Calculated properties

Q: What does r2SCAN+rVV10//rev-vdW-DF2 give for the dissociation of adsorbed O$_3$ into O$_2$* and O* on Ir(111) bearing 1.9 hexafluoroacetylacetonate per nm² (1.61 nm² cell, hfac: hexafluoroacetylacetonate) (remark: not checked against measurements; the layer rearranges into a higher form than its reference, and a lower one may exist; an adsorbed state may be short-lived; it may split as it lands)?
A: The ΔE$_{rxn}$ (species adsorbed separately) is -2.06 eV.

Q: What does HSE06-D3(BJ)//r2SCAN+rVV10 with a ωB97M-V cluster correction give for the etch step (*Ge)(*GeH)2Ge• + ClF3(g) → (*Ge)(*GeH)2GeF + ClF2(g) (the dangling bond taking F from ClF3) on Ge(110) surface with each topmost Ge atom bonded to one H atom (1.36 nm² cell) (remark: not checked against measurements; a structure isn't fully relaxed; other bonds change too)?
A: The reaction energy from separated reactants to separated products is -2.79 eV and the E$_{des}$ of the gaseous product is 2.46 eV.

Q: What does HSE06-D3(BJ)//r2SCAN+rVV10 with a CCSD(T) cluster correction give for the reaction O-AlEt(OH)* + H2O → O-Al(OH)2* + C2H6 (co-reactant's ligand exchange; following O-H* + AlEt3 → O-AlEt2* + C2H6 and then O-AlEt2* + H2O → O-AlEt(OH)* + C2H6; the grafted Al is bonded to one O and one OH of the surface) on (101)-oriented alpha-cristobalite SiO$_2$ with a silanol number of 4.9 OH/nm2 (all single silanols) (1.63 nm² cell) (remark: not checked against measurements)?
A: The reaction energy from separated reactants to separated products is -1.56 eV, the energy change on going from infinitely separated reactants to surface-bound products, before any desorb is -1.84 eV and the energy required to desorb the gaseous product is 0.28 eV.

Task: estimate the r2SCAN+rVV10//rev-vdW-DF2 result for the reaction Al(Me-amd)(C2H5)* → Al(Me-amd)* + C2H5* on Al/Cu-terminated θ-CuAl2(101) (Me-amd: N,N'-dimethylacetamidinate) (remark: this method puts whole depositions too far uphill).
Answer: ΔE$_{rxn}$ (species adsorbed separately) 0.00 eV

Task: estimate the PBE0-D3(BJ) on r2SCAN+rVV10 geometries result for the reaction Ge-Se + CH3OH → Ge-OCH3 + H-Se of one molecule with one Ge-Se bond in GeSe glass (mean over 3 typical bonds) (remark: the same calculation in r2SCAN+rVV10 missed its lab check on reaction energies; a learned potential made the glass; many such bonds gave no path; at some sites the search may have missed a lower form; at some sites it includes a lasting rearrangement of the glass).
Answer: net reaction energy E$_{rxn}$ (reference: molecule in vacuum and empty glass matrix, negative values favorable) 1.63 eV

Q: What does r2SCAN+rVV10//rev-vdW-DF2 give for AlCl₃F* → AlCl₃* + F* over the clean Al-terminated D023-ZrAl₃(110) surface (remark: this method puts whole depositions too far uphill)?
A: The ΔE$_{rxn}$ (species adsorbed separately) is -0.17 eV.

Task: estimate the r2SCAN+rVV10 result for the reaction O-SnBr3* + H2O → O-SnBr2(OH)* + HBr (co-reactant's ligand exchange; following O-H* + SnBr4 → O-SnBr3* + HBr; the grafted Sn is bonded to one O and one OH of the surface) on hydroxylated wurtzite ZnO(0001) (5.6 bridging OH nm⁻²) (1.08 nm² cell) (remark: not checked against measurements; other bonds change too; the polar slab has an unscreened field; the reference surface relaxed to a lower form).
Answer: reaction energy from separated reactants to separated products 0.63 eV

Q: What does rev-vdW-DF2 give for the elementary step H$_2$(ads) + F(ads) → HF(ads) + H(ads) on Pt(111) (remark: not checked against measurements)?
A: The ΔE$_{rxn}$ (species adsorbed separately) is -1.35 eV.

Task: estimate the rev-vdW-DF2 result for the reaction H2* → 2 H* on Si-terminated PtSi(011) (axes b < a < c) precovered with 6.3 Cl per nm² (1.58 nm² cell) (remark: not checked against measurements; the surface itself rearranges).
Answer: ΔE$_{rxn}$ (species adsorbed separately) -0.03 eV

Q: What does RPBE//rev-vdW-DF2 give for N$_2$H$_4$* → 2 NH$_2$* on C$_2$H$_5$-precovered Ru(10$\bar{1}$5) (5.9 C$_2$H$_5$/nm²) (1.35 nm² cell) (remark: not checked against measurements; the layer has a lower arrangement that the search missed; the search may have missed a lower arrangement of the layer)?
A: The ΔE$_{rxn}$ (species adsorbed separately) is -1.88 eV.

Task: estimate the RPBE//rev-vdW-DF2 result for BH$_3$(ads) → BH$_2$(ads) + H(ads) on acetylacetonate-covered Mo(110) (2.3 ligands/nm²) (1.75 nm² cell, acac: acetylacetonate) (remark: not checked against measurements; the layer rearranges into a higher form than its reference, and a lower one may exist; the layer has a lower arrangement that the search missed).
Answer: ΔE$_{rxn}$ (species adsorbed separately) 0.14 eV

Q: What does RPBE//rev-vdW-DF2 give for the SiH$_3$Cl* → SiH$_3$* + Cl* step on Si-terminated t-WSi$_2$(112) at a CH$_3$ precoverage of 4.8 nm⁻² (1.24 nm² cell) (remark: not checked against measurements)?
A: The ΔE$_{rxn}$ (species adsorbed separately) is 1.16 eV.

Task: estimate the PBE0-D3(BJ) on r2SCAN+rVV10 geometries result for the reaction As-As + HCl → As-Cl + H-As of one molecule with one As-As bond in amorphous As2Se3 (at one 2.52 Å bond picked as typical, with the attacked As bonded to 2 Se and 1 As, and the leaving As to 2 Se and 1 As at angles of 93° and 106° to the bond) (remark: the same calculation in r2SCAN+rVV10 missed its lab check on reaction energies; a learned potential made the glass).
Answer: net reaction energy E$_{rxn}$ (reference: molecule in vacuum and empty glass matrix, negative values favorable) 0.11 eV

Task: estimate the rev-vdW-DF2 result for the reaction Ti(CH2)* → Ti* + CH2* on Si/Ti-terminated C54-TiSi2(131) (axes a < b < c) (remark: this method puts whole depositions too far uphill).
Answer: ΔE$_{rxn}$ (species adsorbed separately) -0.07 eV

Q: What does PBE0-D3(BJ) on r2SCAN+rVV10 geometries give for the reaction Hf-O + H2 → Hf-H + H-O of one molecule with one Hf-O bond in amorphous Hf2Si2O5N2 (at one 2.17 Å bond picked as typical, with the attacked Hf bonded to 6 O and 1 N, and the leaving O to 1 Si and 2 Hf at angles of 98° and 121° to the bond) (remark: the same calculation in r2SCAN+rVV10 missed its lab check on reaction energies; a learned potential made the glass; other bonds change too; the search is unsure in glasses with a metal; the attacked bond doesn't fully break)?
A: The net reaction energy E$_{rxn}$ (reference: molecule in vacuum and empty glass matrix, negative values favorable) is 1.57 eV.

Task: estimate the RPBE//r2SCAN+rVV10 result for the reaction F* + H* → HF(g) (recombinative desorption) at facing atoms of two dimer rows (Ge-F and Sn-H) on otherwise H-terminated Ge(001)-(2×1) (2.56 nm² cell) (remark: not checked against measurements; a state with two lone dangling bonds may have a lower, spin-polarized form).
Answer: overall reaction energy, products separated 1.33 eV, ΔE(ads. products), pre-desorption reaction energy 1.03 eV and ΔE$_{des}$ of the gaseous product 0.30 eV